elementary step Ru(CH₂C(CH)CH₂)(ads) → Ru(ads) + CH₂C(CH)CH₂(ads) on the Ru(10-15) surface
functional: rev-vdW-DF2
remark: the barrier may be too low, as DFT didn't follow the whole path
ruthenium-carbon distance in the activated complex (bond being broken): 2.65 Å
absolute value of the transition-state imaginary frequency, frozen slab: 147 cm-1
transition-state net Bader charge of the adsorbate: -0.66 e
zero-point energy correction to the forward activation energy: -0.06 eV